Computed values

rev-vdW-DF2 run on solid C9H27Ge3P (SMILES [CH3][Ge]([CH3])([CH3])[P]([Ge]([CH3])([CH3])[CH3])[Ge]([CH3])([CH3])[CH3]), molecular crystal, space group P21/c, 4 formula units per primitive cell, hypothetical packing copied from the Si analogue finished: average Ge–P bond length = 2.333 angstrom, average Ge–C bond length = 1.970 angstrom, minimum intermolecular H–H distance = 2.26 angstrom, smallest intermolecular P–H separation = 3.00 angstrom, smallest intermolecular C–H separation = 2.92 angstrom